First-principles data

Crystal & Symmetry & System & Method & Remark & Result \\
\hline
Ca2PtGaO6 & R-3 & at 8 GPa & MACE-MPA-0 (machine-learned potential) & - & V/N 11.2 Å3/atom \\
CsSnGaF$_{6}$ & P1, no. 1 & -2.4% uniaxial strain along [001] & DFT (PBEsol) & - & V/N 18.0 Å3/atom \\
AlVO$_{4}$ & Fd$\bar{3}$m, no. 227 & - & G0W0+BSE & - & E$_{B}$ of the lowest-lying direct exciton 1.667 eV; optical gap (lowest bright exciton) 3.754 eV; refractive index at 589 nm including excitonic effects 2.061 \\
Cu$_{2}$MgSiSe$_{2}$Te$_{2}$ & Fmm2, no. 42 & - & GW (G0W0@HSE06) & - & computed band gap 1.60 eV \\
FeF$_{4}$ & Cmmm, no. 65 & -0.75% uniaxial strain along [100] & PBEsol+SOC & not the ground state & net magnetization 0.00 μB/atom \\
LaPt5Al2 & I4/mmm & - & PET-OMat-S (machine-learned potential) & - & V/N 16.9 Å3/atom \\
TiRuNiAl & F-43m & - & optB88-vdW & - & V/N 13.5 Å3/atom \\
ordered Ga$_{0.4}$Al$_{0.6}$As$_{0.6}$Sb$_{0.4}$ & Imm2, no. 44 & - & PET-MAD-S 1.6 (machine-learned potential) & - & V/N 25.4 Å3/atom \\
Ti$_{3}$VC$_{2}$Ga$_{2}$ & P3m1, no. 156 & - & HSE06 hybrid DFT & - & E$_{f}$ -0.83 eV per atom \\
LaY2Rh3C6 & C2 & - & rev-vdW-DF2 & doubtful: it includes the strain energy of another functional's geometry & E$_{f}$ -0.36 eV per atom \\
La$_{2}$Pt$_{4}$ZnAg$_{3}$ & C222, no. 21 & - & optB86b-vdW & - & electronic density of states near the Fermi level (within about 0.2 eV) 0.370 states/eV per atom \\
YNi$_{2}$GeSb & Fmm2, no. 42 & - & r2SCAN meta-GGA & - & electronic density of states near the Fermi level (within about 0.4 eV) 0.517 states/eV per atom; highest Γ-point phonon frequency of the simulation cell 263.4 1/cm \\